Calculated properties

At the transition-state theory on optB88-vdW//r2SCAN+rVV10 level, tetraisopropoxohafnium adsorbed on a full inhibitor layer of bis(dimethylamino)dimethylsilane (bound by SiMe2(NMe2)2 + H* → SiC4H12N* + C2H7N; 2.1 per nm²), less one molecule per cell, on a-SiO₂ slab with 4.1 surface OH per nm² (1.45 nm² surface unit cell, gas-phase pressure of 10 Pa) (remark: not checked against measurements; crowded by its periodic images; one patch of a glass that a learned potential made; the reference layer relaxed to a lower form; the slab has a lower form; with estimated vibrations) shows a log10 of the equilibrium fractional coverage of the molecular (non-dissociated) precursor state at 250 °C, ignoring its reactions of -1.2.